Calculated properties

When a (101̄4) slab of MgGe(BO₃)₂ (R3̄, #148) is calculated with r²SCAN, the γ_surf is 0.97 J/m^2. We ran r²SCAN on the (01-12) surface of La2Mn2Co15 (R-3m) and found that its γ_surf is 1.84 J/m^2.